Computed values

SiC in P63mc, substitutional N on the C site at the C-core vacancy-type Frank partial, 4H, 1/4[0001] Burgers vector, ⟨11-20⟩ line, (0001) fault, lowest core configuration found, one defect per 12.3 Å of dislocation line
functional: DFT-r2SCAN
distance from N to its nearest atom (at the core, charge +1): 1.79 Å
Löwdin charge of N (at the core, charge +1): -0.90 e
distance of its best site from the core's centre (charge +1): 2.3 Å
excess Voronoi volume of its best site in the clean core (charge +1): -13.0 %

CdTe in F-43m, N_Te substitutional defect at a 30° Shockley partial with Cd core, Burgers vector 1/6⟨112⟩, line along ⟨110⟩, glide plane (111), core structure: glide set, unreconstructed, one defect per 18.5 Å of line
functional: DFT-r2SCAN
distance from N to its nearest atom (at the core, charge -1): 2.12 Å
Löwdin charge of N (at the core, charge -1): -1.54 e
distance of its best site from the core's centre (charge -1): 2.9 Å
excess Voronoi volume of its best site in the clean core (charge -1): -1.3 %